When an adlayer of atomic Si on Ir(100) (1.19 nm² cell) is calculated with rev-vdW-DF2, the eΦ at an adsorbate coverage of 6.7 per nm² is 4.82 eV, the layer-averaged Bader charge of the adsorbates at a surface density of 6.7 nm⁻² is 0.90 e, the eΦ at an adsorbate coverage of 10.1 per nm² is 5.05 eV, the layer-averaged Bader charge of the adsorbates at a surface density of 10.1 nm⁻² is 0.71 e, the eΦ at an adsorbate coverage of 16.8 per nm² is 4.64 eV and the layer-averaged Bader charge of the adsorbates at a surface density of 16.8 nm⁻² is 0.58 e.

When the reaction Al(C2H5)3* → Al(C2H5)2* + C2H5* on Al-terminated RuAl(100) precovered with 7.4 CO per nm² (1.07 nm² cell) is calculated with RPBE//rev-vdW-DF2 (remark: the layer rearranges into a lower form than its reference; the barrier may be too high, as the path starts above the reactants' lowest state; the surface itself rearranges; the layer rearranges into a higher form than its reference, and a lower one may exist; an earlier saddle may be higher; the reactant is unbound in this method, so this means little), the energy barrier for the surface reaction from the adsorbed initial state is 1.45 eV.